Simulation summary

4H-SiC, Ru in an interstitial position (Ru_i), 4H polytype, charge -1, spin 1/2, about C1 symmetry, nucleus: C with 4 Si at 1.80 to 2.02 Å and 1 Ru at 2.17 Å, 2.17 Å from the atom with the most spin by HSE => isotropic ¹³C hyperfine coupling constant 2.33 MHz, dipolar part of the ¹³C hyperfine interaction, (A∥ − A_iso)/2 4.01 MHz, net unpaired spin inside the atomic Voronoi polyhedron 0.041 electrons, s contribution to the site's PAW-sphere spin magnetisation 0.001 electrons, p-orbital spin population in the atom's PAW sphere 0.019 electrons
C (Fd-3m), substitutional Li atom (LiC), charge -1, spin 1, about Cs symmetry, nucleus: C with 4 C at 1.53 to 1.55 Å, 2.38 Å from the atom with the most spin, mean of 2 alike by HSE => isotropic ¹³C hyperfine coupling constant 13.4 MHz, dipolar part of the ¹³C hyperfine interaction, (A∥ − A_iso)/2 2.31 MHz, net unpaired spin inside the atomic Voronoi polyhedron 0.033 electrons, s contribution to the site's PAW-sphere spin magnetisation 0.004 electrons, p-orbital spin population in the atom's PAW sphere 0.022 electrons